CsLiIn4Bi2 (P3m1)
functional: optPBE-vdW
density of states within about 0.2 eV of the Fermi level: 0.373 states/eV per atom

TaMo₃ (Fm-3m, #225)
functional: DFT (r2SCAN)
density of states within about 0.2 eV of the Fermi level: 0.463 states/eV per atom
mean Fermi velocity: 7.386 10⁵ m/s
shear modulus (Hill average): 111.0 GPa
Young's modulus (Hill average): 291.1 GPa
elastic constant C11: 459.3 GPa
elastic constant C12: 157.5 GPa

GaB3N3As (P3m1)
functional: TASK
density of states within about 0.2 eV of the Fermi level: 0.034 states/eV per atom

HfTa₄N₄ (I4/m, #87)
functional: DFT (LDA)
density of states within about 0.2 eV of the Fermi level: 0.408 states/eV per atom

YTiGe (I4/mmm, #139)
functional: SCAN
density of states within about 0.2 eV of the Fermi level: 0.461 states/eV per atom
spin polarisation near the Fermi level: 47.05 %
largest spin moment on one atom: 1.108 μB

CaFeSi₂ (Cmcm, #63), under an applied pressure of 5 GPa
functional: DFT (r2SCAN)
density of states within about 0.2 eV of the Fermi level: 0.601 states/eV per atom
largest spin moment on one atom: 1.614 μB

Cu₂Ge (Fm-3m, #225)
functional: rMS-RPBEl
density of states within about 0.2 eV of the Fermi level: 0.374 states/eV per atom
mean Fermi velocity: 10.59 10⁵ m/s

IrCuAl₂ (Cmme, #67), under an applied pressure of 6 GPa
functional: MN15-L
density of states within about 0.2 eV of the Fermi level: 0.073 states/eV per atom